DFT results

| Formula | Theory | Remark | Harmonic heat capacity (100 K) [J/(g K)] | Harmonic heat capacity (150 K) [J/(g K)] | Harmonic heat capacity (200 K) [J/(g K)] | Harmonic heat capacity (250 K) [J/(g K)] | Harmonic heat capacity (300 K) [J/(g K)] | Harmonic heat capacity (400 K) [J/(g K)] |
|---|---|---|---|---|---|---|---|---|
| amorphous Ge59Ta31Zr5Te5 oxide | r2SCAN+rVV10 | a learned potential made the glass | 0.169 | 0.247 | 0.308 | 0.355 | 0.391 | 0.441 |